compound & symmetry & method & density of electronic states g(E) within roughly 0.2 eV on either side of the Fermi level [states/eV per atom] \\
\hline
Ag$_2$CuSiTe$_4$ & I$\bar{4}$2m & r2SCAN-L & 0.537 \\